Computed values

formula; space group; method; result
Ni₂GeTc₂TeO₁₄; P-31c, trigonal; r2SCAN+U+rVV10; formation energy from the elements -1.46 eV/atom
W17FeSi36; P4/mmm; r²SCAN; "shear modulus of elasticity 198 GPa; elastic modulus 462 GPa"